Simulation summary

iridarsenite (IrAs2) (P21/c), at 300 K by r2SCAN → lattice thermal conductivity (κ_l) along [100] 28 W/m-K, b-direction phonon thermal conductivity k_ph 31 W/m-K, lattice part of the thermal conductivity along c 31 W/m-K
Sr3Ge2O7 (I4/mmm, #139) by r2SCAN → high-frequency edge of the phonon DOS 784 cm^-1, maximum longitudinal phonon frequency at the Gamma point 715 cm^-1, centroid of the phonon DOS 322 cm^-1, Debye temperature θ_D from the average phonon frequency 618 K, largest frequency gap in the phonon band structure 30 cm^-1, ZPE 59.9 meV/atom
Be2RbPH2 (Cmcm, #63), at T = 600 K by r2SCAN → frequency at which the normalised accumulated lattice thermal conductivity for 100 nm crystallites reaches 50% 167 cm^-1, frequency at which the normalised accumulated lattice thermal conductivity for 100 nm crystallites reaches 90% 570 cm^-1
SnCsSe2S (P-1, #2) by r2SCAN+rVV10 → average on-site IFC (Cs) 27 N/m, average on-site IFC (Sn) 189 N/m, average on-site IFC (Se) 102 N/m, average on-site IFC (S) 111 N/m
NdKGeS4 (P2_1, #4) by r2SCAN and r2SCAN+rVV10 (remark: signs depend on the cell's orientation) → r22 -3.11 pm/V, r32 1.29 pm/V, r12 0.96 pm/V, r52 -0.79 pm/V, r43 0.56 pm/V, r61 0.38 pm/V
SnSr2O2Se2 (C2/m, #12), at T = 300 K by r2SCAN → κ_L along a in a single 100 nm grain 2.8 W/m-K, intragrain lattice thermal conductivity along b for a grain size of 100 nm 3.5 W/m-K, lattice thermal conductivity along the c axis within a single 100 nm grain 1.9 W/m-K
Ta2MnO6 (Pbcn, #60) by r2SCAN+U and HSE06 → static ε_r 18.7; vs measured: static permittivity = 20.3 (ceramic, at microwave frequencies)
ordered ZnTe0.75Se0.25 (P-43m, #215), conduction electrons by PBEsol on HSE06 bands with spin–orbit coupling → total DOS mass m_d* at T = 300 K 0.14 m_0, effective density of states (300 K) 0.14 ×10¹⁹ per cm³, calculated Seebeck coefficient S at 300 K and 1 × 10¹⁸ cm⁻³ -230 μV K⁻¹, modelled peak thermoelectric power factor at 300 K 9.0 μW/(cm K²), ion-clamped dielectric constant 7.30, static dielectric constant ε_0 10.0